Calculated properties

PBEsol on HSE06 geometries run on wurtzite aluminium nitride, calcium at the aluminum position adjacent to hafnium at the aluminum position, charge -1, spin 1/2, about C1 symmetry, nucleus: Al with 4 N at 1.80 to 1.91 Å, 5.44 Å from the atom with the most spin finished: e²qQ/h of ²⁷Al = -5.81 MHz, ∫(ρ↑ − ρ↓) dV over the atom's Voronoi cell = 0.008 electrons